| crystal | symmetry | case | method | result |
|---|---|---|---|---|
| rock-salt LaSe | - | neutral La vacancy (V_La), La-rich case, periodic cell with 32 atoms | DFT-PBE | defect formation energy 1.88 eV |
| ε-TaN | #189 | neutral Ta vacancy (V_Ta) (6-fold site), 36-atom supercell | DFT-PBE | mean outward shift of the defect site's first shell of neighbours 0.064 Å; largest shift of a host atom 0.108 Å |
| wurtzite SiGe (10-10) | #186 | hydrogen-terminated film, 10.1 Å thick | DFT-PBEsol | distance between the film's outermost nuclei other than H 7.803 Å; shortest distance between two atoms other than H 2.382 Å |
| Al3CuLa (100) | #107 | d_slab = 4.3 Å | PET-OMat-S (machine-learned potential) | surface energy 1.22 J/m² |